DFT results

We ran PBE0-D3(BJ) on gaseous Pt(CO)3 and found that its distance from the central Pt to the ligand C atom is 1.922 angstrom, its IAO charge on the central Pt is 0.50 e and its QTAIM atomic charge q(Pt) at the central atom is 0.29 e.

We ran harmonic transition-state theory on optB88-vdW//rev-vdW-DF2 on the surface reaction CCCCHO(ads) + O(ads) → CCCCO(ads) + OH(ads) on Ru(10-11) (remark: the same calculation in rev-vdW-DF2 missed its lab check on barriers) and found that its log₁₀(k1/s⁻¹), forward step, per site with θ = 1 for each adsorbed reactant, T = 200 °C is -6.4, its log₁₀(k1/s⁻¹), forward step, per site with θ = 1 for each adsorbed reactant, T = 300 °C is -2.8, its log₁₀(k1/s⁻¹), forward step, per site with θ = 1 for each adsorbed reactant, T = 400 °C is -0.3 and its log10 kb (s⁻¹ per site, unit coverages) at 300 °C is 2.8.

We ran RPBE ΔSCF on r²SCAN+rVV10 geometries on a surface Mo atom (bonded to H and 10 Mo, and to Cl of the adsorbate; level with the adsorbate-free surface's top heavy atom) beside reacted HfCp2Cl2 (split into C10H9ClHf (on Mo), H (on Mo) and Cl (on Mo)) on bare Mo(110) surface (0.89 nm⁻² coverage) (remark: its lab check passed, but had no case like this; other products may be lower) and found that its Mo 3d5/2 binding energy (referenced to the Fermi level, calibrated to one measured line) is 227.72 eV and its Mo 3d5/2 binding energy shift relative to the substrate peak is -0.18 eV.

When the reaction N-H* + MoCl5 → N-MoCl4* + HCl at a full inhibitor layer of acetic acid (bound by AcOH + NH2* → C2H3O2* + NH3; 4.3 per nm²), less one molecule per cell, on amorphous Si3N4 with 4.3 NH2 and 4.3 NH per nm² (1.16 nm² cell, gas at 10 Pa) is calculated with transition-state theory on r²SCAN+rVV10 (remark: not checked against measurements; a higher saddle may lie on the way; from a constrained structure, not a true saddle; its edge-sharing tetrahedra may be unusually reactive; one patch of a glass that a learned potential made; the by-product is still bonded; the slab has a lower form; with estimated vibrations), the log10(k_−1/s⁻¹) for the reverse step at 400 °C is 9.3.

When an In atom (bonded to 5 O; to 6 O without the defect; 3.19 Å from the defect) at an O vacancy holding two H (charge +2; as one H on metal and a hydroxyl; the missing O was bonded to 4 In; nearest metals In at 2.0 Å, In at 2.1 Å, In at 2.4 Å, In at 2.6 Å and In at 3.5 Å) in amorphous In-Zn oxide (In:Zn = 1:1) is calculated with HSE06 on r²SCAN geometries (remark: such values missed their lab check, which had only other elements; a learned potential made the glass; the sign means little, as η is near 1), the quadrupole coupling constant C_Q of ¹¹⁵In is -155 MHz.

We ran r²SCAN+rVV10 on the reaction O-H* + O-Hf(MeCp)2(OMe)* → (O)2Hf(MeCp)2* + MeOH (later ligand exchange; following O-H* + Hf(MeCp)2Me(OMe) → O-Hf(MeCp)2(OMe)* + CH4; the grafted Hf is bonded to one O of the surface) on amorphous SiO2 with a surface OH concentration of 4.1 per nm² (1.45 nm² supercell) (remark: not checked against measurements; one patch of a glass that a learned potential made) and found that its ΔE to the non-interacting products (reaction energy) is 1.04 eV, its energy of reaction to the separated products, best of the sites examined is 0.74 eV, its ΔE_rxn (adsorbed products, before desorption) is 0.59 eV and its energy required to desorb the gaseous product is 0.45 eV.

When the aqueous reaction Si(OH)3-OH + HF2⁻ (Si–O bond scission) (no further explicit waters, etchant at 1 mol/L, associative path) is calculated with PBE0-D3(BJ)/SMD//B3LYP-D4 (remark: this method missed its lab check; with so few waters the separated reactants lie too high, so the etchant seems too reactive), the Gibbs free energy of association of the separated reactants into the reactant complex at 25 °C is -9.3 kJ/mol, the free energy of the Si–F bond-forming transition state TS1 relative to the isolated reactants at 25 °C is 35.4 kJ/mol, the free energy of the adduct intermediate relative to the isolated reactants at 25 °C is 15.6 kJ/mol, the ΔG_TS2 (Si-O breaking + H transfer, T = 25 °C, relative to the free reactants) is 25.2 kJ/mol and the Gibbs free energy of the product complex relative to the separated reactants at 25 °C is -20.3 kJ/mol.

When the reaction O-H* + AlCl3 → O-AlCl2* + HCl (first ligand exchange) on hydroxylated monoclinic HfO2(-111), with 2.3 terminal OH and 2.3 bridging OH per nm² (cell area 1.31 nm²) is calculated with HSE06-D3(BJ)//r²SCAN+rVV10 (remark: not checked against measurements), the reaction energy from separated reactants to separated products at the most favorable site found is -2.31 eV.

When an O atom (bonded to 2 In, 1 Ga and 1 Zn; 2.52 Å from the defect) at an O vacancy (charge 0; the missing O was bonded to 2 In, 1 Ga and 1 Zn; nearest metals Zn at 1.5 Å, Ga at 1.6 Å, In at 2.3 Å, In at 2.6 Å and Zn at 3.8 Å) in amorphous InGaZnO4 with a low mass density of 5.53 g cm⁻³ is calculated with LAK on r²SCAN geometries (remark: such values missed their lab check; a learned potential made the glass), the ¹⁷O quadrupolar coupling constant C_Q is 3.78 MHz.

When the gas-phase dissociative electron attachment e⁻ + WF5(NHtBu) → WF4(NHtBu)⁻ + F is calculated with B2GP-PLYP-D3(BJ)//ωB97X-D3(BJ) (remark: not checked against measurements), the thermochemical reaction threshold ΔE(0 K) is 3.01 eV.

When a substitutional copper dopant in alpha-germanium (total magnetic moment 1 μB for q = -2 and 0 μB for q = -3) is calculated with HISS (remark: this method missed its lab check), the (-2/-3) charge transition level above the VBM is 0.73 eV and the (-2/-3) charge transition level below the CBM is 0.33 eV.

We ran rev-vdW-DF2 on SnCl4 adsorbed on bare C54-TiSi2(001) (coverage 0.64 per nm², intact) (remark: partly dissociated, with a bond stretched by over 18%; the thin slab distorts; the surface is metastable, as it has a lower form; at best metastable, as a reacted form is lower in r2SCAN+rVV10) and found that its minimum Cl-Ti distance between adsorbate Cl and surface Ti is 2.37 angstrom.